At the r2SCAN+D3(BJ) level, Br$_2$ICl (C2/m, No. 12) shows a bulk elastic modulus of 11 GPa.
According to PET-MAD-S 1.6 (machine-learned potential), ScCu$_2$Si (scandium copper silicide) (Cmcm, No. 63) has a bulk elastic modulus of 124 GPa.